Simulation summary

CsB3S5 (P1), under uniaxial strain of +3% in the [100] direction by GGA-PBEsol => atomic volume 23.2 Å^3/atom